According to PBEsol, a sheet of NbSeS (remark: doubtful) has a work function φ of 5.8 eV. At the PBEsol level, a sheet of TaSe2 shows a work function φ of 4.7 eV. At the PBE level, a sheet of titanium zirconium tantalum selenide (TiZrTaSe₆) (on the lattice of HfZrTaSe6) shows a work function φ of 5.1 eV. According to PBEsol, a sheet of MoReS4 has a work function φ of 4.5 eV. According to PBEsol, a sheet of hafnium niobium selenide (HfNbSe₄) has a work function φ of 5.0 eV. According to rSCAN, a sheet of HfNbSe3Te (remark: doubtful) has a work function φ of 4.8 eV. At the PBE level, a sheet of ordered W₀.₅Mo₀.₅Te₂ (-1% biaxial strain in its plane) shows a work function φ of 4.3 eV. At the r²SCAN level, a sheet of ZrSeTe (remark: doubtful) shows a work function φ of 4.9 eV. At the PBE+SOC level, a sheet of ordered Zr₀.₅Ti₀.₅Se₂ (remark: doubtful) shows a work function φ of 5.3 eV. According to PBEsol, a sheet of HfTaSe₂Te₂ (remark: doubtful) has a work function φ of 4.8 eV. At the LDA level, a sheet of ordered Hf₀.₅Zr₀.₅SnSe₄ (-1.2% uniaxial strain along a shortest lattice vector) shows a work function φ of 5.9 eV. According to PBE, a sheet of CoCrS₂Br₂ (-1% biaxial strain in its plane) (remark: doubtful) has a work function φ of 5.7 eV. According to rVV10, a sheet of NbWS2Te2 (remark: doubtful) has a work function φ of 4.9 eV. According to r2SCAN+D3(BJ), a sheet of neodymium lanthanum selenide (NdLaSe₆) (remark: doubtful) has a work function φ of 5.8 eV. According to LDA, a sheet of tantalum tin telluride (TaSnTe₄) has a work function φ of 5.1 eV. At the PBE level, a sheet of ReMoSe₃S (remark: doubtful) shows a work function φ of 4.3 eV. At the PBE level, a sheet of nickel palladium bromide (NiPd₅Br₂) shows a work function φ of 4.8 eV. At the PBEsol level, a sheet of NbSTe (on the lattice of PtSTe) (remark: doubtful) shows a work function φ of 5.2 eV. According to PBEsol, a sheet of Sb (remark: doubtful) has a work function φ of 3.8 eV. According to BLYP, a sheet of tungsten rhenium sulfide (W₂ReS₆) has a work function φ of 3.8 eV. According to PBEsol, a sheet of GeGa₂Te₄ (remark: doubtful) has a work function φ of 5.1 eV. According to PBEsol, a sheet of ZrSnSe₃Te (remark: doubtful) has a work function φ of 5.5 eV. According to r²SCAN, a sheet of niobium tungsten selenide (NbWSe₄) has a work function φ of 5.5 eV. At the PBE level, a sheet of NbPtS₂Se₂ shows a work function φ of 5.0 eV. According to vdW-DF, a sheet of FeNbSe4 has a work function φ of 4.9 eV. According to PBE, a sheet of tungsten sulfide (WS₂) has a work function φ of 4.9 eV. At the PBEsol level, a sheet of ordered Ta₀.₅Nb₀.₅Se₀.₇₅S₀.₂₅Te (remark: doubtful) shows a work function φ of 5.2 eV. At the PBEsol level, a sheet of magnesium copper chloride (Mg₃CuCl₈) shows a work function φ of 7.1 eV. At the r²SCAN level, a sheet of TaWS2Se2 (remark: doubtful) shows a work function φ of 5.9 eV. According to PBE, a sheet of HfTi3Se6S2 (remark: doubtful) has a work function φ of 5.3 eV. According to PBE, a sheet of C (+4.8% uniaxial strain in its plane, at right angles to a shortest lattice vector) (remark: doubtful) has a work function φ of 4.4 eV. At the PBE level, a sheet of titanium telluride (TiTe₂) (remark: doubtful) shows a work function φ of 4.9 eV.